Computed values

We ran DFT (r2SCAN) on a sodium-on-hafnium substitution (NaHf) in monoclinic HfO₂ (space group P2₁/c, #14) (net magnetization 2 μB (q = +1), 1 μB (q = 0)) (remark: the same atoms are lower as another defect; one charge would lose its carrier to a band; the host also self-traps holes; such energies were too low in their lab check) and found that its vertical photoionisation energy for hole release from charge state +1 is 1.04 eV.
We ran hybrid DFT (HSE06) on interstitial Au in diamond cubic Si (space group Fd-3m) (net spin 1 μB at charge 0 and 0 μB at charge -1, in a metastable form at charge 0) (remark: one charge is never the lowest (negative U); such energies were too low in their lab check) and found that its vertical excitation energy from the defect level to the CBM, initial charge state -1 is 0.86 eV and its vertical emission energy for radiative hole capture at charge state -1 is 0.28 eV.
When Hg on Zr's site in monoclinic ZrO2 (space group P21/c) (net spin 0 μB at charge +2 and 1 μB at charge +1) is calculated with HISS (remark: the host also self-traps holes; such values missed their lab check), the vertical photoionisation energy for hole release from charge state +2 is 2.30 eV.